Calculated properties

At the DFT-PBEsol level, 5-atom Cu cluster on the TiN(111) surface terminated with a monolayer of O substituting for the next N layer (unreacted with the surface) (remark: the same calculation in r2SCAN+rVV10 missed its lab check; an idealized termination; the flat form isn't level) shows an energy of the heaped or upright form less the flat-lying form of -0.33 eV.
According to r2SCAN on HSE06 geometries, Si on Hf's site next to interstitial N in monoclinic HfO2 in P21/c (charge 0, spin 1/2, about C1 symmetry, nucleus: Hf with 7 O at 2.00 to 2.19 Å, 3.07 Å from the atom with the most spin) (remark: this charge is never the stable one) has a local spin population from Voronoi analysis of 0.009 electrons.
At the transition-state theory on r2SCAN+rVV10 level, the reaction [C4H9S]* + Ru(dmbd)(CO)3 → [C4H9S]Ru(dmbd)(CO)2* + CO (Ru(dmbd)(CO)3 = tricarbonyl(2,3-dimethylbutadiene)ruthenium) at a full inhibitor layer of butanethiol (bound by BuSH → C4H9S* + ½ H2; 5.7 per nm²) on clean (0001) facet of Ru (1.57 nm² periodic slab, gas held at 10 Pa) (remark: not checked against measurements; from a constrained structure, not a true saddle; the final products' energy is unknown; with estimated vibrations) shows a log10 of the net rate per site in s⁻¹ at 150 °C, ignoring competing reactions of -73.7, a log10 of the net rate per site in s⁻¹ at 250 °C, ignoring competing reactions of -60.2 and a log10 of the net rate per site in s⁻¹ at 350 °C, ignoring competing reactions of -50.9.
According to r2SCAN + a Boltzmann size-effect model, B2 ScAg in Pm-3m, no. 221 ((001) single crystal, in-plane transport perpendicular to [100], fully diffuse surface scattering (p = 0)) (remark: not checked against measurements; its bulk resistivity comes from a calculation that missed its lab check) has a ρ_film (5 nm, 295 K) of 24.4 μΩ·cm, a ρ_film (10 nm, 295 K) of 21.8 μΩ·cm and a ρ_film (20 nm, 295 K) of 20.4 μΩ·cm.
At the r2SCAN + Boltzmann transport with a constant relaxation time level, HfSiTe (hafnium silicon telluride) in P4/nmm, no. 129 (crystal structure from r2SCAN) (remark: this method missed its lab check on Hall coefficients for a constant mean free path; without dispersion, so weakly bound layers or chains may lie too far apart; so anisotropic that a polycrystal's value can lie far from the mean) shows an ordinary RH (B ∥ a, B → 0, 295 K) of -1.56 ×10⁻¹⁰ m³/C, a low-field ordinary Hall coefficient RH at 295 K for B ∥ c of 0.992 ×10⁻¹⁰ m³/C and an orientation-averaged normal Hall coefficient at 295 K (low field, negative for n-type conduction) of -0.712 ×10⁻¹⁰ m³/C.
At the r2SCAN+rVV10 level, the reaction Si-O + HF → Si-F + H-O of one molecule with one Si-O bond in amorphous SiOₓ with x = 1.75 (modelled as Si40O70) (at one 1.62 Å bond picked as typical, with the attacked Si bonded to 4 O, and the leaving O to 2 Si at an angle of 125° to the bond) (remark: barely checked against measurements; the glass is a bond-switching model; probably about 0.2 eV too low, to judge by coupled cluster on molecules; the attacked bond doesn't fully break) shows a saddle-point energy (isolated molecule + pristine glass taken as zero) of 0.83 eV and a ΔE‡ relative to the molecule's lowest minimum beside the bond of 1.31 eV.
According to HSE06 on r2SCAN geometries, an In atom (bonded to 5 O; to 6 O without the defect; 2.06 Å from the defect) at an O vacancy holding one H (charge -1; as H on metal; the missing O was bonded to 2 In and 2 Zn; nearest metals In at 1.7 Å, Zn at 1.8 Å, In at 2.1 Å, Zn at 2.3 Å and Ga at 3.4 Å) in amorphous InGaZnO4 of low density (5.24 g/cm³) (remark: such values missed their lab check, which had only other elements; a learned potential made the glass; it may ionize in a larger cell; metals trap two of the electrons, and in HSE06 such forms are almost never as stable as charge +1) has a ¹¹⁵In nuclear quadrupole coupling constant (C_Q) of -233 MHz.
According to r2SCAN+rVV10, Zn-Si co-doped wurtzite AlN with 12.5% Zn and 12.5% Si on the cation sites (stress-free, Al36Zn6Si6N48 SQS supercell, one configuration) has an ε11^S (static, ⊥ c) of 8.38 and a static k value along c at fixed strain of 9.66.
According to ωB97M-V//ωB97X-D3(BJ), gaseous FeF(CO) (name: carbonylfluoroiron) (remark: not a one-electron transition, so may not be a spectrum's first strong band) has an iron 3d content of the orbital vacated by vertical electron removal of 75 %, a carbon 2p content of the orbital vacated by vertical electron removal of 10 %, an oxygen 2p content of the orbital vacated by vertical electron removal of 8 %, a fluorine 2p content of the orbital vacated by vertical electron removal of 5 % and an RMS radius of the vertically ionized orbital of 1.3 Å.
At the HSE06 on r2SCAN geometries level, a Zn atom (bonded to 4 O; 2.60 Å from the defect) at interstitial H (charge -1; as a hydroxyl; nearest metals Zn at 2.6 Å, In at 2.7 Å, In at 2.8 Å, Zn at 2.9 Å and In at 3.1 Å) in In-Zn-O in the amorphous phase (In:Zn at. ratio 2:1) (remark: such values missed their lab check; a learned potential made the glass; it may ionize in a larger cell; metals trap two of the electrons, and in HSE06 such forms are almost never as stable as charge +1) shows a C_Q(⁶⁷Zn) of 31.5 MHz.
At the DFT-r2SCAN level, an O atom (neighbours Ga at 1.89 Å (which has 4 O), Zn at 1.97 Å (4 O), In at 2.13 Å (5 O), In at 2.21 Å (5 O); 2.91 Å from the defect) at an O vacancy (charge +2; the missing O was bonded to 1 In, 1 Ga and 2 Zn; nearest metals Zn at 2.1 Å, In at 2.5 Å, Ga at 2.6 Å, Zn at 2.7 Å and Zn at 3.5 Å) in amorphous indium gallium zinc oxide with an atomic ratio of In:Ga:Zn = 4:2:3 (remark: such values missed their lab check; a learned potential made the glass; includes a lasting rearrangement of the glass) shows a NQCC C_Q for ¹⁷O of 1.35 MHz and a quadrupole asymmetry parameter η of 0.60.
According to LAK, interstitial H in a stack of amorphous HfO2 between W(110) electrodes with 6.2 more O per nm² (in the electrode, 3.8 Å from interface 1, 8.8×10¹³ cm⁻²) (remark: one site in one model; not checked against measurements) has a formation energy with EF at the electrode Fermi level, relative to H2 molecules of 0.94 eV.
At the r2SCAN ΔSCF on r2SCAN+rVV10 geometries level, a C atom (bonded to 3 H and O) of intact adsorbed SiMe3(OMe) on bare RuAl(110) (coverage 1.00 per nm²) (remark: its lab check passed, but had no case like this; at best metastable, as a reacted form is lower) shows an EB(C 1s) (EF = 0, calibrated to one experimental line) of 286.36 eV.
According to r2SCAN+rVV10, a rearranged hydroxyl-terminated (OH) hexagonal La2O3(0001) slab in which Br atoms replace 0.8 OH groups per nm² (simulation cell with a 1.20 nm² cross-section parallel to the surface) has an average Bader charge, before surface modification, on surface La atoms that receive 1 added Br of 2.17 e, a post-modification mean Bader charge of surface La bound to 1 added Br of 2.13 e, an initial mean bond distance to back-bonded O neighbours, intact bonds, for surface La that takes up 1 added Br of 2.511 Å and a ⟨d(La–O)⟩ of the intact back bonds after modification for surface La bonded to 1 of the added Br atoms of 2.487 Å.
According to RPBE//rev-vdW-DF2, the elementary step Ta(NH2)I4* → Ta(NH2)I3* + I* on the N-terminated (10-11) surface of ε-phase TaN (remark: the barrier may be far too high, as the path may not begin at the reactant's lowest pose) has an energy barrier for the surface reaction from the adsorbed initial state of 0.70 eV.
According to rev-vdW-DF2//r2SCAN+rVV10, the reaction OH(surface) + 1/2 Cl2(g) → Cl(surface) + 1/2 O2(g) + 1/2 H2(g) on hydroxylated bixbyite In2O3 (111) slab, 3.4 bridging OH per nm², 3.4 OH per nm² replaced by Cl (simulation cell with a 1.78 nm² cross-section parallel to the surface) (remark: not checked against measurements) has an average ΔE of reaction over the coverage range from zero to the present coverage of 0.90 eV.